At the HSE06 hybrid DFT level, a H interstitial in BiI₃ (space group #162) shows a (−1/+1) level relative to the valence band maximum of 1.99 eV and a (−1/+1) level's depth below the conduction band minimum of 0.89 eV.